Crystal & Symmetry & Method & Shear elastic modulus [GPa] & Tensile modulus [GPa] & Poisson coefficient & ρ [g/cm³] & Bulk modulus B [GPa] & AU & experimental value \\
\hline
Na2Pd3O4 & Immm & r²SCAN & 37.4 & 101 & 0.35 & 6.49 & 97.9 & 4.9 & density = 6.5 g/cm³ (orthorhombic, X-ray density, X-ray diffraction) \\
MnPd7 & #225 & r²SCAN & 57.3 & 155 & 0.35 & 11.1 & 175 & 0.88 & - \\
Y3PTe2 & #12 & r2SCAN+rVV10 & 44.1 & 110 & 0.25 & 5.71 & 72.9 & 1.1 & - \\
Na2Ni(CN)4·3H2O & #2 & r2SCAN+rVV10 & 8.1 & 21.9 & 0.35 & 1.90 & 21.6 & 2.1 & - \\
In3AlSb4 & #215 & r2SCAN+rVV10 & 24.5 & 62.8 & 0.28 & 5.37 & 48.6 & 0.56 & - \\
Mg6CdZnO8 & #123 & r²SCAN & 105 & 259 & 0.24 & 4.70 & 166 & 0.15 & - \\
Ba4Ag2Au & #12 & r²SCAN & 9.2 & 23.5 & 0.28 & 5.45 & 16.4 & 1.6 & - \\
CsMnP & #129 & r2SCAN+rVV10 & 21.4 & 49.9 & 0.17 & 4.60 & 22.8 & 1.5 & - \\
Sc2Cu2Al & P4/mbm & r²SCAN & 42.7 & 112 & 0.31 & 4.78 & 98.1 & 1.3 & - \\
NbNi3Zn2 & #123 & r²SCAN & 73.6 & 195 & 0.32 & 8.94 & 182 & 1.5 & - \\
Ni6Zn5Si & #71 & r²SCAN & 70.8 & 187 & 0.32 & 8.55 & 175 & 1.4 & - \\
Ca3MoO6 & #14 & r²SCAN & 67.4 & 172 & 0.28 & 4.06 & 130 & 0.25 & - \\
C6H8Ag2N4O6S & #2 & r2SCAN+rVV10 & 10.2 & 27.5 & 0.35 & 2.89 & 22.1 & 6.8 & - \\
Tb3Co3Ga & #63 & r²SCAN & 27.9 & 75.3 & 0.35 & 8.94 & 82.3 & 0.18 & - \\
La6Ru2Ga & #12 & r²SCAN & 12.7 & 34.2 & 0.35 & 7.23 & 35.4 & 3.4 & - \\
Mo3Zn2N & P4132 & r²SCAN & 112 & 291 & 0.30 & 9.26 & 242 & 0.03 & - \\
V3Mo3Ge2 & #155 & r²SCAN & 126 & 320 & 0.27 & 8.64 & 229 & 0.09 & - \\
TiPtIn2 & Cmcm & r²SCAN & 28.5 & 78.0 & 0.37 & 9.95 & 90.1 & 3.6 & - \\
PdAu5Bi4 & I4 & r²SCAN & 14.0 & 39.7 & 0.42 & 14 & 84.0 & 4.8 & - \\
MnGa2SeS3 & #1 & r²SCAN & 23.5 & 59.8 & 0.27 & 3.86 & 43.0 & 1.1 & - \\
silica & #122 & r²SCAN & 32.0 & 67.8 & 0.06 & 2.23 & 23.2 & 1.2 & SiO2 (amorphous): Young's modulus = 70 GPa (bulk), Poisson's ratio = 0.17 (glass); SiO2 (amorphous, fused quartz): density = 2200 kg/m³ (298 K); SiO2 (amorphous, silica glass): bulk modulus = 37 GPa; SiO2 (amorphous, vitreous): shear modulus = 31 GPa (298 K) \\
Ag2GaSnTe4 & #42 & r2SCAN+rVV10 & 11.0 & 30.1 & 0.38 & 5.86 & 37.7 & 1.1 & - \\
Fe3Co8Ga5 & #166 & r²SCAN & 95.1 & 244 & 0.29 & 8.90 & 190 & 1.4 & - \\
kröhnkite-type Na2Mn(SO4)2·2H2O & - & r2SCAN+U & 21.7 & 56.1 & 0.29 & 2.77 & 44.5 & 0.49 & density = 2.824 g/cm³ (pycnometry) \\
LaRh2O6 & P-31m & r²SCAN & 46.5 & 126 & 0.36 & 6.10 & 144 & 0.72 & - \\
Y3Ni4P4 & #71 & r²SCAN & 90.4 & 224 & 0.24 & 6.11 & 141 & 0.11 & - \\
V3Rh5 & #38 & r²SCAN & 117 & 303 & 0.30 & 10.3 & 253 & 0.22 & - \\
Ca2AgSn2 & C2/m & r²SCAN & 29.5 & 73.7 & 0.25 & 5.23 & 48.5 & 0.13 & - \\
La2ScMg6 & P6/mmm & r²SCAN & 24.5 & 60.5 & 0.24 & 3.23 & 37.8 & 0.35 & - \\
Ti2V2Mo3 & #12 & r²SCAN & 60.3 & 161 & 0.34 & 7.51 & 166 & 0.77 & - \\
In3Ga2 & #127 & r²SCAN & 6.9 & 19.7 & 0.43 & 6.88 & 45.4 & 0.59 & - \\
BaPdCuSb2 & #129 & r²SCAN & 28.9 & 76.2 & 0.32 & 7.57 & 69.8 & 0.06 & - \\